Compound & Space group & System & Theory & Remark & Result \\
\hline
YZr$_{2}$Te$_{3}$ & Cm & - & r2SCAN+rVV10 & the magnetic order is undecided & total magnetic moment per atom 0.1 μB/atom \\
AlP & P4$_{2}$/mnm & - & r2SCAN+rVV10 & - & total magnetic moment per atom 0.0 μB/atom \\
Pb$_{2}$TiTcO$_{6}$ & C2/m & (110) facet & r2SCAN meta-GGA & - & E$_{surf}$ 0.9 J/m^2 \\
CaY$_{2}$S$_{4}$ & I$\bar{4}$m2 & - & HSE06 hybrid DFT & - & calculated bandgap 1.6 eV \\
MgGeBi$_{2}$ & R3m & - & r2SCAN+rVV10 & - & ΔH$_{f}$ 0.0 eV per atom \\
PdCrSe3 & P21/m & - & r2SCAN+rVV10 & - & D$_{calc}$ 6.68 g/cm³; energy above the convex hull of competing phases 66 meV atom⁻¹; crystal binding energy relative to isolated atoms 3.78 eV per atom; electronic density of states at the Fermi level N(E$_{F}$) 0.39 per eV per atom \\
MgAl$_{2}$Se$_{4}$ spinel & - & - & r2SCAN meta-GGA & the crystal is unstable & reaction energy ΔE$_{rxn}$ for decomposition releasing Se(s) 1.62 eV per Se atom \\
Zn$_{2}$In$_{2}$Se$_{5}$ & P6$_{3}$/mmc & - & r2SCAN+rVV10 & - & D$_{calc}$ 5.28 g/cm³; energy above the convex hull of competing phases 108 meV atom⁻¹; crystal binding energy relative to isolated atoms 3.11 eV per atom \\
Ni5SnO4(BO3)2 & Pnma & - & r2SCAN+U & - & maximum altermagnetic splitting ΔE$_{max}$ 0.05 eV; average altermagnetic spin splitting 0.006 eV; E(lowest non-altermagnetic order) − E(lowest altermagnetic order) 0.6 meV per magnetic atom \\
AuCrF$_{7}$ & C2/c & - & r2SCAN+U+rVV10 & - & atomic volume 13 Å3/atom \\
GeIr2O7 & C2221 & - & r2SCAN meta-GGA & - & highest magnetic moment on any atom 0.56 μB; spontaneous magnetization 0.00 T; unsigned degree of spin polarisation at E$_{F}$ 0.00 %; energy of the lowest non-ferromagnetic order relative to the ferromagnetic state -18 meV per magnetic atom \\
FeBeSi & I4mm & - & r2SCAN meta-GGA & - & total magnetic moment per atom 0.0 μB/atom \\